Simulation summary

C$_{6}$H$_{6}$N$_{4}$O$_{2}$ [P$\bar{1}$, No. 2]
functional: HSE06+D3
calculated smallest direct gap: 4.039 eV

In$_{3}$Pu [P4/mmm, No. 123], (001) in-plane biaxial strain of +2.4%
functional: WC
remark: not the ground state
net magnetic moment: 0.00 μB per atom

Ta2Co7 [C2/m]
functional: optB88-vdW
net magnetic moment: 0.69 μB per atom

Hf2VSe4Te2 [C2/m]
functional: r2SCAN-L
remark: doubtful: it includes the strain energy of another functional's geometry
formation energy: -1.00 eV per atom